Computed values

compound & symmetry & system & theory & result \\
\hline
Y7Au2Te2 & Imm2 & Cl substituting for Te (8-fold site), 1 in 6 & DFT (r2SCAN) & lattice constant a 4.041 Å; lattice constant b 15.60 Å; lattice constant c 9.779 Å; mean distance from the doped site to its 8 nearest neighbours 3.233 Å; change in volume per atom -0.676 % \\
Ga2IrZr(010) & Cmcm & 9.7 Å thick & hybrid DFT (HSE06) & theoretical band gap 0.00 eV \\